| Compound | Symmetry | Case | Functional | CBM deformation potential E_def [eV] |
|---|---|---|---|---|
| β-As2Te3 | R-3m | - | strained cells' levels (r2SCAN, without spin-orbit coupling) | 3.1 |
| rock salt KH | - | - | strained cells' levels (r2SCAN, without spin-orbit coupling) | 0.1 |
| Bi1 Ge1 Te3 | P-31m | - | strained cells' levels (r2SCAN, without spin-orbit coupling) | 3.9 |
| As3 Sb1 Si2 Zn2 | C2 | - | strained cells' levels (r2SCAN, without spin-orbit coupling) | 2.4 |
| Cd4 Na1 P3 | R-3m | - | strained cells' levels (r2SCAN, without spin-orbit coupling) | 3.9 |
| Ca1 Cu1 F1 S1 | P4/nmm | temperature: 300, bands: hse06, carriers: electrons, doping: 19 | strained cells' levels (r2SCAN, without spin-orbit coupling) | 4.1 |
| chalcopyrite MgSnP2 | - | - | strained cells' levels (r2SCAN, without spin-orbit coupling) | 4.0 |
| Al2 Bi1 P1 | I-42d | - | strained cells' levels (r2SCAN, without spin-orbit coupling) | 2.4 |
| Ga1 P1 S1 Zn1 | R3m | - | strained cells' levels (r2SCAN, without spin-orbit coupling) | 2.5 |
| stannite Cu2ZnGeS4 | I-42m | - | strained cells' levels (r2SCAN, without spin-orbit coupling) | 6.4 |
| N2 S1 Th2 | P-3m1 | - | strained cells' levels (r2SCAN, without spin-orbit coupling) | 1.7 |
| orthorhombic GeSe | - | - | strained cells' levels (r2SCAN, without spin-orbit coupling) | 4.2 |
| O6 Sc2 W1 | P42/mnm | - | strained cells' levels (r2SCAN, without spin-orbit coupling) | 1.1 |
| SrBiO2I | Cmcm | - | strained cells' levels (r2SCAN, without spin-orbit coupling) | 2.3 |
| pyrite-type CdS2 | - | - | strained cells' levels (r2SCAN, without spin-orbit coupling) | 3.1 |
| Bi2 Ca1 Se4 | R-3m | - | strained cells' levels (r2SCAN, without spin-orbit coupling) | 3.6 |
| epsilon-Ag2V4O11 | C2/m | - | strained cells' levels (r2SCAN, without spin-orbit coupling) | 2.2 |
| Hg2 S3 Zn1 | Cmc21 | - | strained cells' levels (r2SCAN, without spin-orbit coupling) | 5.0 |
| sphalerite-type CdTe | - | temperature: 600, bands: hse06, carriers: electrons, doping: 19 | strained cells' levels (r2SCAN, without spin-orbit coupling) | 5.3 |
| S1 Sc2 Se2 | C2/m | - | strained cells' levels (r2SCAN, without spin-orbit coupling) | 2.8 |
| Au1 Cs1 Se2 Zn1 | Cmme | - | strained cells' levels (r2SCAN, without spin-orbit coupling) | 2.6 |
| Mg4 Na1 P3 | R-3m | - | strained cells' levels (r2SCAN, without spin-orbit coupling) | 3.5 |
| Bi1 La3 O7 | Cmcm | - | strained cells' levels (r2SCAN, without spin-orbit coupling) | 3.2 |
| Cd5 O1 S4 | I-4m2 | - | strained cells' levels (r2SCAN, without spin-orbit coupling) | 3.4 |
| N3 Sc1 Y2 | P-3m1 | - | strained cells' levels (r2SCAN, without spin-orbit coupling) | 5.1 |
| Ag2 Cd1 Ge1 Se4 | I-4 | temperature: 600, bands: hse06, carriers: electrons, doping: 19 | strained cells' levels (r2SCAN, without spin-orbit coupling) | 4.4 |
| LiScS2 | R-3m | - | strained cells' levels (r2SCAN, without spin-orbit coupling) | 3.4 |
| Te3 Th1 Tl2 | C2/m | - | strained cells' levels (r2SCAN, without spin-orbit coupling) | 1.2 |
| Bi2 Sr1 Te4 | R-3m | temperature: 600, bands: hse06, carriers: electrons, doping: 19 | strained cells' levels (r2SCAN, without spin-orbit coupling) | 3.4 |
| β-GaO(OH) | - | - | strained cells' levels (r2SCAN, without spin-orbit coupling) | 7.9 |
| ZnIn2GeN4 | Pmn21 | temperature: 900, bands: hse06, carriers: electrons, doping: 19 | strained cells' levels (r2SCAN, without spin-orbit coupling) | 4.4 |
| Sb2TeS2 | C2/m | - | strained cells' levels (r2SCAN, without spin-orbit coupling) | 3.0 |